First-principles data

r-boron monosulfide by r2SCAN+rVV10 -> occupation n_2p per B atom 2.3, occupation n_3p per S atom 4.1, DOS-weighted average of E − E_VBM over occupied S 3p states -4.98 eV
Ba₅LaS₆ (C2/m, #12) by r2SCAN+rVV10 -> occupation n_5p per Ba atom 6.0, centre of gravity of the occupied Ba 5p states with respect to the Fermi energy -14.25 eV, occupation n_5d per La atom 1.9, occupation n_4f per La atom 0.2, centre of gravity of the occupied La 4f states with respect to the Fermi energy -3.44 eV, occupation n_3p per S atom 5.3
KHoIn₂I₆ (R3, #146) by r2SCAN+rVV10 -> occupation n_3p per K atom 6.0, DOS-weighted average of E − E_VBM over occupied K 3p states -13.59 eV, occupation n_5d per Ho atom 1.8, occupation n_5s per In atom 2.0, DOS-weighted average of E − E_VBM over occupied In 5s states -2.69 eV, occupation n_5p per In atom 0.9
Pb₃Te₂I₂ (C2/m, #12) by r2SCAN+rVV10 -> occupation n_6s per Pb atom 2.0, DOS-weighted average of E − E_VBM over occupied Pb 6s states -7.53 eV, occupation n_6p per Pb atom 1.7, occupation n_5s per Te atom 1.8, DOS-weighted average of E − E_VBM over occupied Te 5s states -10.47 eV, occupation n_5p per Te atom 4.4